First-principles data

1. Al2AuNi3Ti2 (P-4m2): r²SCAN-L enthalpy of formation -0.5 eV atom⁻¹
2. BeCd3S2Se2 (R3m): PBEsol enthalpy of formation -0.4 eV atom⁻¹